{"formula": "MnCr2O4", "sg": "Fd-3m", "case": "on the lattice of CuCr2O4", "xc": "PBEsol", "maximum spin magnetic moment on a single atom [Bohr magnetons]": 3.609}
{"formula": "GaInO3", "sg": "Cm, monoclinic", "case": "+1.6% [001] uniaxial strain, lateral dimensions fixed", "experiment": "unstrained GaInO3 (β-Ga2O3 type, C2/m): band gap = 3.3 eV (approximate)", "xc": "r2SCAN", "calculated E_gap [eV]": 1.73}